Ni₃AuSn₆ (R-3m, no. 166) by GGA-PBEsol → density of states within about 0.2 eV of the Fermi level 0.371 states/eV per atom, shear modulus (Hill average) 41.35 GPa, Young's modulus (Hill average) 109.1 GPa, elastic constant C11 152.2 GPa, elastic constant C12 78.92 GPa, elastic constant C13 68.92 GPa
Sn₂HgBi₂ (P4/mbm, no. 127) by MS0 (remark: doubtful) → density of states within about 0.2 eV of the Fermi level 0.465 states/eV per atom
FeCu2Al4 (R-3m), (0001) surface, 13.2 Å film by r²SCAN → density of states within about 0.2 eV of the Fermi level 0.351 states/eV per atom, spin polarisation near the Fermi level 29.32 %, largest spin moment on one atom 1.297 μB
TaWS₃Se (Cm, no. 8), atomically thin sheet, 3-layer-thick film by rVV10 → density of states within about 0.2 eV of the Fermi level 0.521 states/eV per atom